PET-OMAD-S (machine-learned potential) predicts that tetragonal Mg2Y3Sc (P4/mmm, No. 123) (+3% uniaxial deformation along [100]) has an E_strain of 1.038 meV/atom and a uniaxial stress (tension positive) of 0.382 GPa.

LDA predicts that cubic CsRbNaAlH6 (F-43m, No. 216) ((001) biaxial strain, ε = +1%) has an E_strain of 0.537 meV/atom and an average in-plane normal stress (+ tensile, − compressive) of 0.594 GPa.

PBEsol predicts that In3Ga2P4Sb (R3m) (+1.6% biaxial strain in the (0001) plane) has an E_strain of 5.041 meV/atom and an average in-plane normal stress (+ tensile, − compressive) of 1.979 GPa.

r2SCAN predicts that chalcopyrite cadmium germanium arsenide (+1.5% uniaxial deformation along [110]) has an E_strain of 1.349 meV/atom and a uniaxial stress (tension positive) of 1.128 GPa.

PBEsol+D3 predicts that trigonal Se (P3121) (+1.6% biaxial strain in the (11-20) plane, other dimensions held) (remark: doubtful: it relaxed to a cell whose proportions differ from the given one's by over 8%) has an E_strain of 3.767 meV/atom and an average in-plane normal stress (+ tensile, − compressive) of 1.755 GPa.

SevenNet-l3i5 (machine-learned potential) predicts that rhombohedral Hg2Zn3S5 (R3m, No. 160) (+2% uniaxial deformation along [11-20]) has an E_strain of 1.456 meV/atom and a uniaxial stress (tension positive) of 1.020 GPa.

rigid-ion Morse (force field) predicts that orthorhombic Ba3Sr4O7 (Immm, No. 71) (under uniaxial strain of -3.6% in the [001] direction, other dimensions fixed) has an E_strain of 8.928 meV/atom and a uniaxial stress (tension positive) of -4.410 GPa.

MACE-MPA-0 (machine-learned potential) predicts that hexagonal-diamond germanium (under uniaxial strain of +2% in the [1-100] direction, other dimensions fixed) has an E_strain of 3.993 meV/atom and a uniaxial stress (tension positive) of 2.656 GPa.

PBEsol predicts that tetragonal Ga4AsPSb2 (I-4, No. 82) (+1% uniaxial deformation along [100]) has an E_strain of 0.554 meV/atom and a uniaxial stress (tension positive) of 0.727 GPa.

TPSS predicts that tetragonal Al4AsSb3 (P-4m2, No. 115) (+1% uniaxial deformation along [100]) has an E_strain of 0.703 meV/atom and a uniaxial stress (tension positive) of 0.816 GPa.

r2SCAN predicts that antifluorite dicalcium germanide ((001) biaxial strain, ε = -1.5%) has an E_strain of 4.631 meV/atom and an average in-plane normal stress (+ tensile, − compressive) of -1.516 GPa.

LDA gives tetragonal NaH2N (P-42_1m, No. 113) ((001) biaxial strain, ε = -1%) an E_strain of 0.465 meV/atom and an average in-plane normal stress (+ tensile, − compressive) of -0.701 GPa.